Computed values

cyclo[C(CH2CH3)CH2CH2CH2CHCH]* → cyclo[C(CH2CH3)CH2CH2CHCHCH]* + H* on Mo(110) / harmonic transition-state theory on rev-vdW-DF2 (remark: this method missed its lab check on barriers) / log10 of the rate constant of the forward reaction in s⁻¹ at 200 °C 12.0 / log10 of the rate constant of the forward reaction in s⁻¹ at 300 °C 12.3 / log10 of the rate constant of the forward reaction in s⁻¹ at 400 °C 12.5 / log10 of the reverse reaction rate per site in s⁻¹ at unit coverages and 300 °C 5.3
NH3 adsorbed on AlN(10-10), with one NH2 on each top Al and one H on each top N, coverage 1.08 per nm², intact / HSE06-D3//r2SCAN+rVV10 (remark: not checked against measurements) / adsorption energy, defined as E(adsorbate/surface) − E(surface) − E(free adsorbate) -0.36 eV
rutile-phase TiO2 containing 2 Y in place of Ti and 1 vacant O site per 8 formula units, lowest arrangement found, (110) film at -2% biaxial strain, space group P1 / DFT (LDA) (remark: not checked against measurements; for one orientation of the dopants) / elastic strain energy relative to the stress-free state 34.3 meV per formula unit / avg. in-plane stress (tensile +, compressive −) -6.4 GPa
interstitial O in amorphous Ga-Zn-O with an Ga/Zn atomic ratio of 1/5, at a site where it rests at charge 0 as a peroxide ion, with O bonded to Zn at 2.03 Å, Zn at 2.04 Å, Zn at 2.06 Å, and O bonded to Zn at 1.93 Å, Zn at 2.10 Å / DD-PBE0 (remark: a learned potential made the glass; not checked against measurements, and a related check on crystals missed; a single hole may be bound too weakly; one site in one model) / (0/1−) charge transition level below the CBM 1.10 eV / (1−/2−) charge transition level below the CBM 1.66 eV / acceptor ionization energy (0/1−) 2.55 eV / (1−/2−) charge transition level above the VBM 1.99 eV
amorphous InGaZnO4 (cooled at 270 K/ps), In atom (bonded to 6 O; 3.49 Å from the defect) at an O vacancy holding one H (charge +1; as H on metal; the missing O was bonded to 2 In and 1 Ga; nearest metals Ga at 1.9 Å, In at 2.1 Å, In at 2.5 Å, Ga at 3.5 Å and In at 3.5 Å) / HSE06 on r2SCAN geometries (remark: such values missed their lab check, which had only other elements; a learned potential made the glass) / ¹¹⁵In quadrupolar coupling constant C_Q -221 MHz
otherwise uncovered (10-10) surface of GaN, reaction CH3* + H* → CH2* + H2(g) (elimination from an adsorbed fragment; the group's H leaves with the other site's H) at two bonded surface atoms (Ga-CH3 and N-H), 1.32 nm² cell / r2SCAN+rVV10 (remark: not checked against measurements; other bonds change too) / overall reaction energy, products separated 2.74 eV / ΔE_rxn (adsorbed products, before desorption) 2.68 eV / desorption energy of the gaseous product 0.06 eV
tetragonal (P42/nmc) Hf0.5Zr0.5O2 with Ga on 6.25% of the cation sites and compensating vacancies on 1.56% of the O sites, clamped to the polar phase's (001) plane at +1% biaxial strain, in its own lowest orientation, one quasi-random Hf15Zr15Ga2O63 cell / r2SCAN+rVV10 (remark: the tetragonal cell is distorted, and is tetragonal only on average; the atoms moved further after the cell was relaxed, which leaves some stress) / O effective coordination number 3.1 / mean bond length around O 2.112 Å
one Mo atom on free-standing graphene with a single C vacancy under 6% biaxial tensile strain / r2SCAN+rVV10 (remark: this method missed its lab check) / E_bind at the most favourable binding site, free-atom reference, positive when bound 8.16 eV / transition-state energy for penetration relative to the free atom -6.51 eV / energy at the most stable site relative to bulk Mo -2.17 eV / transition-state energy for passing through the sheet, relative to bulk Mo -0.52 eV / energy relative to an adatom on the pristine sheet at its deepest site -7.52 eV / saddle-point energy for permeation through the sheet, relative to an adatom on the pristine sheet -5.87 eV